Calculations on monoclinic Pd₇Te₃ (space group C2/m) with r2SCAN meta-GGA yield a volume per atom of 17.9 Å³ per atom.